DFT results

TaWMo3 [Cm, No. 8]; PET-OMAD-S (machine-learned potential); V/N 15.8 Å³/atom